First-principles data

[PET-MAD-S 1.6 (machine-learned potential)] LuAl2GaN4 (Pmm2): ΔE_f = -1.34 eV atom⁻¹
[OFR2] Lu₆CoO₁₂ (R3̄) (remark: doubtful: it includes the strain energy of another functional's geometry): ΔE_f = -3.01 eV atom⁻¹